First-principles data

Task: estimate the LDA on r²SCAN geometries result for glide on (0001) with slip vector 1/3[2-1-10] in silicon carbide (space group P63mc) (polytype 4H, slip on the shuffle plane, hole density nh = 2×10²⁰ /cm³) (remark: not checked against measurements).
Answer: γ_usf, relaxed parallel as well as perpendicular to the slip plane 3710 mJ/m²

Task: estimate the HSE06 on r²SCAN geometries result for glide on (111) with slip vector 1/2[1-10] in zinc sulphide (space group F-43m) (shuffle-type slip, interplanar direction extended by 3%, energy counted with the work against the fixed normal stress) (remark: not checked against measurements).
Answer: γ_usf, relaxed parallel as well as perpendicular to the slip plane 866 mJ/m²

Q: What does PBEsol on r²SCAN geometries give for glide on (111) with slip vector 1/6[11-2] in zinc(II) selenide (space group F-43m) (slip between the narrowly spaced planes (glide set), 3% out-of-plane tension, p–V-type work against that constant normal stress counted) (remark: not checked against measurements)?
A: The unstable stacking-fault energy, relaxed only along the normal is 657 mJ/m² and the GSFE at full slip (normal relaxation only) is 13.3 mJ/m².

Q: What does HSE06 on r²SCAN geometries give for glide on (111) with slip vector 1/2[1-10] in silicon (space group Fd-3m) (shuffle-type slip, both in-plane axes shortened by 2%) (remark: not checked against measurements)?
A: The unstable stacking-fault energy, relaxed only along the normal is 1838 mJ/m².

Task: estimate the DFT-r2SCAN result for slip by 1/2[110] on (001) in Ir3Ta (space group Pm-3m) (between atomic planes 1.95 Å apart) (remark: not checked against measurements).
Answer: unstable stacking-fault energy, relaxed only along the normal 2041 mJ/m², fractional slip displacement at the energy maximum, relaxed only along the plane normal 0.53, ideal shear strength (atoms relaxed only normal to the slip plane) 24.83 GPa and GSFE at full slip (normal relaxation only) 672 mJ/m²

Q: What does PBEsol on r²SCAN geometries give for glide on (111) with slip vector 1/2[1-10] in cadmium telluride (space group F-43m) (on the shuffle plane, electron density ne = 2×10²⁰ /cm³ (free carriers)) (remark: not checked against measurements)?
A: The unstable stacking-fault energy, relaxed only along the normal is 442 mJ/m².

Task: estimate the PBEsol on r²SCAN geometries result for glide on (110) with slip vector 1/2[1-10] in magnesia (space group Fm-3m) (εzz = −3% (z ∥ plane normal), enthalpy at the corresponding fixed σzz) (remark: not checked against measurements).
Answer: unstable stacking-fault energy, relaxed only along the normal 1437 mJ/m²

Q: What does LDA on r²SCAN geometries give for glide on (11-22) with slip vector 1/3[-1-123] in beryllia (space group P63mc) (d = 0.86 Å between the atomic planes on either side of the cut) (remark: not checked against measurements)?
A: The unstable stacking-fault energy, relaxed only along the normal is 3465 mJ/m².

Q: What does DFT-r2SCAN give for glide on (0001) with slip vector 1/3[2-1-10] in yttrium (space group P63/mmc) (remark: not checked against measurements)?
A: The γ_usf, relaxed parallel as well as perpendicular to the slip plane is 198 mJ/m² and the fractional slip displacement at the energy maximum, with lateral as well as normal relaxation is 0.29.

Task: estimate the RPBE on r²SCAN geometries result for glide by [0001] on the (01-10) slip plane of niobium disilicide (space group P6222) (d = 0.66 Å between the atomic planes on either side of the cut) (remark: not checked against measurements).
Answer: unstable stacking-fault energy, relaxed only along the normal 2839 mJ/m²

Task: estimate the PBEsol on r²SCAN geometries result for glide on (111) with slip vector 1/2[1-10] in aluminum antimonide (space group F-43m) (shuffle-type slip, 2×10²⁰ h⁺/cm³ of free carriers) (remark: not checked against measurements).
Answer: unstable stacking-fault energy, relaxed only along the normal 808 mJ/m²

Task: estimate the DFT-r2SCAN result for glide on (111) with slip vector 1/2[1-10] in boron nitride (space group F-43m) (cut through the narrowly spaced double layer, i.e. the glide set) (remark: not checked against measurements; the true top may lie between two points).
Answer: γ_usf, relaxed parallel as well as perpendicular to the slip plane 3566 mJ/m² and fractional slip displacement at the energy maximum, with lateral as well as normal relaxation 0.75

Task: estimate the RPBE on r²SCAN geometries result for slip by [010] on (101) in PtGe (space group Pnma) (between atomic planes 1.60 Å apart, axes b < a < c) (remark: not checked against measurements).
Answer: γ_usf, relaxed parallel as well as perpendicular to the slip plane 424 mJ/m²

Q: What does HSE06 on r²SCAN geometries give for glide on (111) with slip vector 1/6[11-2] in gallium(III) phosphide (space group F-43m) (glide set, n = 2×10²⁰ cm⁻³) (remark: not checked against measurements)?
A: The unstable stacking-fault energy, relaxed only along the normal is 1440 mJ/m² and the GSFE at full slip (normal relaxation only) is 36.7 mJ/m².

Q: What does PBEsol on r²SCAN geometries give for glide on (111) with slip vector 1/2[1-10] in indium(III) arsenide (space group F-43m) (shuffle set, 2% biaxial tensile strain in the slip plane) (remark: not checked against measurements)?
A: The unstable stacking-fault energy, relaxed only along the normal is 788 mJ/m².

Task: estimate the DFT-r2SCAN result for glide on (111) with slip vector 1/6[11-2] in boron arsenide (space group F-43m) (glide set, n = 10×10²⁰ cm⁻³) (remark: not checked against measurements).
Answer: unstable stacking-fault energy, relaxed only along the normal 2441 mJ/m², fractional slip displacement at the energy maximum, relaxed only along the plane normal 0.5, ideal shear strength (atoms relaxed only normal to the slip plane) 43.03 GPa and GSFE at full slip (normal relaxation only) 74.7 mJ/m²

Q: What does PBEsol on r²SCAN geometries give for slip by 1/2[1-10] on (110) in HfC (space group Fm-3m) (remark: not checked against measurements)?
A: The unstable stacking-fault energy, relaxed only along the normal is 2503 mJ/m².

Q: What does DFT-r2SCAN give for glide on (0001) with slip vector 1/3[1-100] in titanium (space group P63/mmc) (2% biaxial tensile strain in the plane) (remark: not checked against measurements; this method probably overstates the magnetism)?
A: The unstable stacking-fault energy, relaxed only along the normal is 476 mJ/m², the fractional slip displacement at the energy maximum, relaxed only along the plane normal is 0.73, the ideal shear strength (atoms relaxed only normal to the slip plane) is 7.00 GPa and the GSFE at full slip (normal relaxation only) is 364 mJ/m².

Q: What does PBEsol on r²SCAN geometries give for glide on (10-10) with slip vector 1/3[-12-10] in cadmium selenide (space group P63mc) (d = 2.51 Å between the atomic planes on either side of the cut) (remark: not checked against measurements)?
A: The unstable stacking-fault energy, relaxed only along the normal is 492 mJ/m².

Task: estimate the HSE06 on r²SCAN geometries result for glide on (001) with slip vector 1/2[110] in boron phosphide (space group F-43m) (d = 1.13 Å between the atomic planes on either side of the cut) (remark: not checked against measurements).
Answer: unstable stacking-fault energy, relaxed only along the normal 6607 mJ/m²

Task: estimate the DFT-r2SCAN result for slip by 1/6[11-2] on (111) in Al (space group Fm-3m) (under 2% tensile biaxial strain in the plane) (remark: not checked against measurements).
Answer: unstable stacking-fault energy, relaxed only along the normal 222 mJ/m², fractional slip displacement at the energy maximum, relaxed only along the plane normal 0.62, ideal shear strength (atoms relaxed only normal to the slip plane) 3.45 GPa and GSFE at full slip (normal relaxation only) 159 mJ/m²

Q: What does HSE06 on r²SCAN geometries give for glide on (0001) with slip vector 1/3[2-1-10] in gallium(III) arsenide (space group P63mc) (cut between bilayers, i.e. shuffle set) (remark: not checked against measurements; the cell has little or no gap)?
A: The unstable stacking-fault energy, relaxed only along the normal is 1363 mJ/m².

Q: What does LDA on r²SCAN geometries give for glide on (0001) with slip vector 1/3[11-20] in tungsten carbide (space group P-6m2) (remark: not checked against measurements)?
A: The unstable stacking-fault energy, relaxed only along the normal is 4699 mJ/m².

Q: What does LDA on r²SCAN geometries give for glide on (111) with slip vector 1/2[1-10] in carbon (space group Fd-3m) (cut through the narrowly spaced double layer, i.e. the glide set) (remark: not checked against measurements)?
A: The unstable stacking-fault energy, relaxed only along the normal is 14741 mJ/m².